| Crystal | Space group | System | expt. | Functional | Remark | Result |
|---|---|---|---|---|---|---|
| SrCe2Au6Ge6 | Fmmm | - | - | DFT (PBEsol) | - | mean distance from Sr to its 16 nearest neighbours 3.394 Å |
| CaBiS2Br | C2/m | - | - | MACE-MPA-0 (machine-learned potential) | without LO-TO splitting | top optical phonon 305 cm⁻¹ |
| RuPtP | F-43m | (110) surface, 3.9 Å film | - | DFT (PBEsol) | - | work function 5.15 eV |
| PdFeOTe | P4/nmm | - | - | CHGNet 0.3.0 (machine-learned potential) | doubtful: it relaxed to a cell whose proportions differ from the given one's by over 8% | volume 19.2 Å³ per atom |
| Ti3S4Se2 | P3m1 | As substituting for Se (site 2 of 2), 1 in 8 | - | SG4 | - | density of states within about 0.4 eV of the Fermi level 0.305 states/eV per atom |
| Ru3Pt2Ag | Cm | (010) surface, 5.4 Å film | - | PET-OMat-S (machine-learned potential) | - | surface energy 2.01 J/m² |
| Hf2PSe | R3m | arsenic substituting for phosphorus, with 25% arsenic | - | HSE12 | - | density of states within about 0.4 eV of the Fermi level 0.454 states/eV per atom |
| Ga6P2As3Sb | Cm | (010) surface, 6.0 Å film | - | DFT (PBEsol) | - | ionization potential 5.23 eV |
| IrGe | Pnma | (110) surface plane, 6.0 Å thick layer | - | DFT (PBEsol) | - | work function 4.75 eV |
| La8AgCu2 | C2/m | (110) surface plane, 5.0 Å thick layer | - | r2SCAN meta-GGA | - | surface energy 0.81 J/m² |
| LiVO2 | I41/amd | neutral interstitial lithium, 32 atoms/cell | - | r2SCAN meta-GGA | - | density of states within about 0.4 eV of the Fermi level 0.377 states/eV per atom; net spin moment of the cell 0.001 μB; largest spin moment on one atom 1.652 μB |
| MgZn5Se4Te2 | P31m | - | - | TM | - | mean electron mass 0.14 electron masses |
| Mg8Ag6Sn | - | (10-11) film, about 13 Å thick (on the ordered crystal's own axes) | - | DFT (PBEsol) | - | lattice constant a 7.256 Å; lattice constant b 7.256 Å; mean distance to the nearest neighbour 2.744 Å; height between the outermost atoms 11.15 Å |
| Co2NiCu3 | P3m1 | iron substituting for copper (site 1 of 6), with 16.7% iron | - | HISS | doubtful: the cell isn't fully relaxed | density of states within about 0.4 eV of the Fermi level 0.274 states/eV per atom; spin polarisation near the Fermi level -20.07 %; net spin moment of the cell 12.86 μB; largest spin moment on one atom 3.352 μB |
| IrGa2O6 | Pnnm | (100) surface, 9.0 Å film | - | r2SCAN meta-GGA | - | surface energy 0.85 J/m² |
| MgGeP2 | I-42d | - | MgGeP2 (sphalerite, F-43m): band gap = 2.0 eV | HISS | - | calculated widest gap near the Fermi level 2.391 eV; calculated gap between filled and empty levels 2.391 eV |
| SrCaAg3 | Cmcm | - | - | r2SCAN+D3(BJ) | - | density of states within about 0.4 eV of the Fermi level 0.446 states/eV per atom |
| Cs2AsBr5 | I4mm | neutral bromine vacancy defect (site 1 of 2), supercell size: 32 atoms, reference: pure elements | - | DFT-LDA | doubtful: it includes the strain energy of another functional's geometry | defect formation energy 2.19 eV |
| Fe2Co5Ge | Pbam | Sb substituting for Ge, 1 in 4 | - | DFT (PBEsol) | doubtful: it relaxed to a cell whose proportions differ from the given one's by over 8% | density of states within about 0.4 eV of the Fermi level 0.991 states/eV per atom; spin polarisation near the Fermi level -15.48 %; net spin moment of the cell 43.1 μB; largest spin moment on one atom 2.578 μB |
| W3Mo2S10 | Cm | sheet, 1 layer | - | r2SCAN+D3(BJ) | - | mean distance to the nearest neighbour 2.402 Å; height between the outermost atoms 3.119 Å; lattice constant a 3.172 Å; lattice constant b 27.47 Å |
| ordered InP0.75As0.125Sb0.125 | Pm | neutral phosphorus vacancy defect (site 2 of 6), supercell size: 32 atoms, reference: pure elements | - | r2SCAN meta-GGA | - | defect formation energy 2.28 eV |
| Ca2RhAl3 | R-3m | neutral calcium on the aluminum site, supercell size: 24 atoms, reference: pure elements | - | AM05 | doubtful: it includes the strain energy of another functional's geometry | defect formation energy 1.86 eV |
| beta-Li3TaO4 | C2/c | - | - | optB88-vdW | doubtful: it includes the strain energy of another functional's geometry | energy of formation -2.78 eV per atom |
| Pt4ZnAl3 | I4/mmm | - | - | r2SCAN meta-GGA | - | energy of formation -0.91 eV per atom |